Computed values

When tetragonal K2SeCl4 (I4/mmm) is calculated with DFT (PBEsol) (remark: doubtful), the average electron effective mass is 0.77 m₀. We ran DFT-LDA on tetragonal Na2MnSnS4 (I-4) ((001) biaxial strain, ε = +1%) and found that its largest single-site spin moment (m_max) is 4.061 μ_B. When orthorhombic Na3Li2I5 (Imm2) is calculated with DFT (PBEsol), the lowest ω_opt(Γ) (< 0 if imaginary) is 21.83 cm^-1, the ⟨ε∞⟩ is 3.393 and the long-wavelength index of refraction (isotropic average) is 1.842. When rhombohedral Mg2GaBiO6 (R3) is calculated with LMBJ, the calculated minimum vertical band gap is 2.769 eV.